Simulation summary

SevenNet-l3i5 (machine-learned potential) run on Ge₇Si₃ (Cm, no. 8), substitutional P on the Ge site (site 1 of 7), 1 in 21 finished: substitution energy = 0.2 eV
optB88-vdW run on WMoS₄ (Pmma, no. 51), substitutional Nb on the Mo site, 1 in 4 (remark: doubtful: it includes the strain energy of another functional's geometry) finished: substitution energy = -0.5 eV
PBEsol run on TaWN₂ (P6̄m2, no. 187), substitutional P on the N site, 1 in 18 finished: substitution energy = 2.1 eV
SevenNet-l3i5 (machine-learned potential) run on Ti₈N₅ (P4̄m2, no. 115), substitutional O on the N site (site 2 of 4), 1 in 10 finished: substitution energy = -0.9 eV
LDA run on CdZnS2 (R3m), Au substituting for Zn, 1 in 7 (remark: doubtful: it includes the strain energy of another functional's geometry) finished: substitution energy = 2.6 eV
PBEsol run on SrPd2As2 (I4/mmm), Ba substituting for Sr, 1 in 5 finished: substitution energy = 0.1 eV
PBE run on TiMoN2 (P-3m1), B substituting for N, 1 in 18 (remark: doubtful: it includes the strain energy of another functional's geometry) finished: substitution energy = 2.6 eV
r2SCAN+rVV10 run on SnSi9 (R3m), Sb substituting for Sn, 1 in 4 finished: substitution energy = 0.4 eV
PBE run on Si2CO2, Al substituting for Si in a sheet, 1 in 8 (remark: doubtful: it includes the strain energy of another functional's geometry) finished: substitution energy = 1.0 eV
PET-OMAD-S (machine-learned potential) run on CdI2-type iridium ditelluride, substitutional Bi on the Te site, 1 in 18 (remark: doubtful: it includes the strain energy of another functional's geometry) finished: substitution energy = 0.6 eV
MACE-MPA-0 (machine-learned potential) run on PtPd₂ (P3̄m1, no. 164), substitutional Cu on the Pt site, 1 in 9 finished: substitution energy = -0.2 eV
PET-MAD-S 1.6 (machine-learned potential) run on strontium hexaboride (SrB₆) (Pm3̄m, no. 221), substitutional La on the Sr site, 1 in 8 finished: substitution energy = -0.8 eV
PBE run on In2AlAs2Sb (P3m1), Te substituting for Sb, under -1.6% of biaxial strain in the (0001) plane (on the ordered crystal's own axes), 1 in 4 (remark: doubtful: it includes the strain energy of another functional's geometry) finished: substitution energy = -0.1 eV
PBEsol run on Al2PAs (R3m), Se substituting for As, 1 in 13 finished: substitution energy = 0.0 eV
PBEsol run on silver tantalate (AgTaO₃) (R3̄c, no. 167), substitutional Ti on the Ta site, 1 in 8 finished: substitution energy = 1.4 eV
PET-MAD-S 1.6 (machine-learned potential) run on pentatantalum trisilicide (Ta₅Si₃) (Fmmm, no. 69), substitutional As on the Si site (9-fold site), 1 in 12 finished: substitution energy = 0.7 eV
SevenNet-l3i5 (machine-learned potential) run on HfZrSi₂O₈ (I4̄m2, no. 119), substitutional Al on the Si site (site 2 of 2), 1 in 6 finished: substitution energy = 2.4 eV
PBEsol run on Mo₄SeS₃Te₄, substitutional Ta on the Mo site (next to 2 S, 1 Se and 3 Te) in a sheet, 1 in 16 finished: substitution energy = -0.3 eV
PBE run on SrZn₂Sb₂ (P3̄m1, no. 164), substitutional Mg on the Zn site, 1 in 12 finished: substitution energy = -0.6 eV
PET-OMat-S (machine-learned potential) run on NbSiC₂ (R3m, no. 160), substitutional P on the C site (next to 3 Nb and 1 Si), 1 in 14 finished: substitution energy = 0.0 eV
r²SCAN run on In₂GaSb₃ (Cm, no. 8), substitutional Sn on the Ga site, 1 in 5 (remark: doubtful) finished: substitution energy = 0.6 eV
SevenNet-l3i5 (machine-learned potential) run on lanthana (La₂O₃) (P6/mmm, no. 191), substitutional N on the O site, under +2% of biaxial strain in the (0001) plane, 1 in 18 finished: substitution energy = 4.9 eV
SevenNet-0+D3(BJ) (machine-learned potential) run on LiNbO2 (P63/mmc), F substituting for O, 1 in 16 finished: substitution energy = 0.5 eV
PBEsol run on B2 ZrRu, substitutional W on the Zr site, 1 in 16 (remark: doubtful: it includes the strain energy of another functional's geometry) finished: substitution energy = 2.1 eV